First-principles data

r²SCAN + spin-orbit coupling run on K₃TaPo₄ (#217) finished: valence spin splitting = 7 meV, conduction spin splitting = 3 meV
r²SCAN + spin-orbit coupling run on Ba2InGaO5 (Cmc21) finished: valence spin splitting = 66 meV, conduction spin splitting = 0.00 meV
r²SCAN + spin-orbit coupling run on PtH₁₄C₁₀O₄ (#2) finished: valence spin splitting = 0.00 meV, valence spin splitting coefficient α = 0.00 eV Å, conduction spin splitting = 0.00 meV, conduction spin splitting coefficient α = 0.00 eV Å
r²SCAN + spin-orbit coupling run on KAg₂AsO₄ (#121) finished: valence spin splitting = 0.00 meV, conduction spin splitting = 0.00 meV
r²SCAN + spin-orbit coupling run on Fr₃PdH₅ (#127) finished: valence spin splitting = 0.00 meV, valence spin splitting coefficient α = 0.00 eV Å, conduction spin splitting = 0.00 meV, conduction spin splitting coefficient α = 0.00 eV Å
r²SCAN + spin-orbit coupling run on C19H13N5O2 (Cc) finished: valence spin splitting = 0.00 meV, conduction spin splitting = 0.00 meV
r²SCAN + spin-orbit coupling run on Rb₂AgCdBr₅ (#36) finished: valence spin splitting = 0.00 meV, valence spin splitting coefficient α = 0.11 eV Å, conduction spin splitting = 0.00 meV
r²SCAN + spin-orbit coupling run on KMg(NH)(NH₂) (#62) finished: valence spin splitting = 0.00 meV, valence spin splitting coefficient α = 0.00 eV Å, conduction spin splitting = 0.00 meV, conduction spin splitting coefficient α = 0.00 eV Å
r²SCAN + spin-orbit coupling run on RbNa₂ScCl₆ (#5) finished: valence spin splitting = 0.00 meV, valence spin splitting coefficient α = 0.07 eV Å, conduction spin splitting = 0.00 meV
r²SCAN + spin-orbit coupling run on RbTlI2 (R-3m) finished: valence spin splitting = 0.00 meV, valence spin splitting coefficient α = 0.00 eV Å, conduction spin splitting = 0.00 meV, conduction spin splitting coefficient α = 0.00 eV Å
r²SCAN + spin-orbit coupling run on SrCrO₄ (#14) finished: valence spin splitting = 0.00 meV, valence spin splitting coefficient α = 0.00 eV Å, conduction spin splitting = 0.00 meV, conduction spin splitting coefficient α = 0.00 eV Å
r²SCAN + spin-orbit coupling run on CsSiB₃O₇ (#33) finished: valence spin splitting = 0.00 meV, conduction spin splitting = 0.00 meV
r²SCAN + spin-orbit coupling run on Ba2Mg12Ge7 (P-3) finished: valence spin splitting = 0.00 meV, valence spin splitting coefficient α = 0.00 eV Å, conduction spin splitting = 0.00 meV, conduction spin splitting coefficient α = 0.00 eV Å
r²SCAN + spin-orbit coupling run on Ag₃(AsF₆)I₂ (#12) finished: valence spin splitting = 0.00 meV, valence spin splitting coefficient α = 0.00 eV Å, conduction spin splitting = 0.00 meV, conduction spin splitting coefficient α = 0.00 eV Å
r²SCAN + spin-orbit coupling run on Y₃CuSiSe₇ (#173) finished: valence spin splitting = 120 meV, conduction spin splitting = 0.00 meV
r²SCAN + spin-orbit coupling run on CH₁₀BN₃ (#141) finished: valence spin splitting = 0.00 meV, valence spin splitting coefficient α = 0.00 eV Å, conduction spin splitting = 0.00 meV, conduction spin splitting coefficient α = 0.00 eV Å
r²SCAN + spin-orbit coupling run on Ba₃Hf₂ZrO₉ (#164) finished: valence spin splitting = 0.00 meV, valence spin splitting coefficient α = 0.00 eV Å, conduction split off energy = 0.19 eV, conduction spin splitting = 0.00 meV, conduction spin splitting coefficient α = 0.00 eV Å
r²SCAN + spin-orbit coupling run on Cs₈Ga₁₁Cl (#167) finished: valence spin splitting = 0.00 meV, valence spin splitting coefficient α = 0.00 eV Å, conduction spin splitting = 0.00 meV, conduction spin splitting coefficient α = 0.00 eV Å
r²SCAN + spin-orbit coupling run on RbLuSiS₄ (#62) finished: valence spin splitting = 0.00 meV, valence spin splitting coefficient α = 0.00 eV Å, conduction spin splitting = 0.00 meV, conduction spin splitting coefficient α = 0.00 eV Å
r²SCAN + spin-orbit coupling run on K2S5 (P212121) finished: valence spin splitting = 0.00 meV, conduction spin splitting = 3 meV
r²SCAN + spin-orbit coupling run on CaBiSbO₆ (#163) finished: valence spin splitting = 0.00 meV, valence spin splitting coefficient α = 0.00 eV Å, conduction spin splitting = 0.00 meV, conduction spin splitting coefficient α = 0.00 eV Å
r²SCAN + spin-orbit coupling run on rhombohedral C60 polymer (C) finished: valence spin splitting = 0.00 meV, valence spin splitting coefficient α = 0.00 eV Å, conduction spin splitting = 0.00 meV, conduction spin splitting coefficient α = 0.00 eV Å
r²SCAN + spin-orbit coupling run on LiCoC₄O₄ (#215) finished: valence spin splitting = 0.00 meV, conduction spin splitting = 4 meV
r²SCAN + spin-orbit coupling run on Ca₇ZrN₆ (#72) finished: valence spin splitting = 0.00 meV, valence spin splitting coefficient α = 0.00 eV Å, conduction spin splitting = 0.00 meV, conduction spin splitting coefficient α = 0.00 eV Å
r²SCAN + spin-orbit coupling run on Ca2SiS4 (Pnma) finished: valence spin splitting = 0.00 meV, valence spin splitting coefficient α = 0.00 eV Å, conduction spin splitting = 0.00 meV, conduction spin splitting coefficient α = 0.00 eV Å
r²SCAN + spin-orbit coupling run on Sr₇GeN₆ (#60) finished: valence spin splitting = 0.00 meV, valence spin splitting coefficient α = 0.00 eV Å, conduction spin splitting = 0.00 meV, conduction spin splitting coefficient α = 0.00 eV Å
r²SCAN + spin-orbit coupling run on C₁₁H₁₄ClN₃O (#4) finished: valence spin splitting = 0.00 meV, conduction spin splitting = 0.00 meV
r²SCAN + spin-orbit coupling run on Li₂CeO₃ (#65) finished: valence spin splitting = 0.00 meV, valence spin splitting coefficient α = 0.00 eV Å, conduction spin splitting = 0.00 meV, conduction spin splitting coefficient α = 0.00 eV Å
r²SCAN + spin-orbit coupling run on Mg2ZnF6 (Pnnm) finished: valence spin splitting = 0.00 meV, valence spin splitting coefficient α = 0.00 eV Å, conduction spin splitting = 0.00 meV, conduction spin splitting coefficient α = 0.00 eV Å
r²SCAN + spin-orbit coupling run on K3BeCl5 (I4/mcm) finished: valence spin splitting = 0.00 meV, valence spin splitting coefficient α = 0.00 eV Å, conduction spin splitting = 0.00 meV, conduction spin splitting coefficient α = 0.00 eV Å
r²SCAN + spin-orbit coupling run on KHAs₂O₆ (#14) finished: valence spin splitting = 0.00 meV, valence spin splitting coefficient α = 0.00 eV Å, conduction spin splitting = 0.00 meV, conduction spin splitting coefficient α = 0.00 eV Å
r²SCAN + spin-orbit coupling run on C₂₂H₁₂Cl₂N₂O (#2) finished: valence spin splitting = 0.00 meV, valence spin splitting coefficient α = 0.00 eV Å, conduction spin splitting = 0.00 meV, conduction spin splitting coefficient α = 0.00 eV Å